First-principles data

Q: What does DFT-HSE06 give for Sr on La's site next to Sr on La's site in rhombohedral LaAlO3 (space group R-3c)?
A: The E_bind (Sr_La′ + Sr_La′ ⇌ (Sr_La–Sr_La)′′, isolated defects minus complex) is -0.12 eV.

Task: estimate the DFT-r2SCAN result for a defect pair of an oxygen vacancy and a germanium-for-gallium substitution in beta-gallium oxide (space group C2/m).
Answer: E_bind (Ge_Ga• + V_O× ⇌ (Ge_Ga–V_O)•, isolated defects minus complex) 0.43 eV